amorphous InGaZnO$_{4}$, Zn atom (bonded to 4 O; 4.00 Å from the defect) at an O vacancy holding two H (charge +2; as one H on metal and a hydroxyl; the missing O was bonded to 2 In, 1 Ga and 1 Zn; nearest metals In at 2.0 Å, Zn at 2.1 Å, Ga at 2.3 Å, In at 2.8 Å and Zn at 3.2 Å)
functional: HSE06 on r²SCAN geometries
remark: such values missed their lab check; a learned potential made the glass; the sign means little, as η is near 1
⁶⁷Zn quadrupole coupling constant (C_Q): -18.6 MHz

amorphous In-Ga-Zn oxide (In:Ga:Zn = 1:3:6), Zn atom (bonded to 3 O and 1 H; to 4 O without the defect; 1.70 Å from the defect) at interstitial H (charge -1; as H on metal; nearest metals Zn at 1.7 Å, Zn at 1.7 Å, Ga at 2.6 Å, Zn at 2.7 Å and Ga at 3.0 Å)
functional: HSE06 on r²SCAN geometries
remark: such values missed their lab check; a learned potential made the glass; usually not the lowest form at this charge; the sign means little, as η is near 1
⁶⁷Zn quadrupole coupling constant (C_Q): -19.2 MHz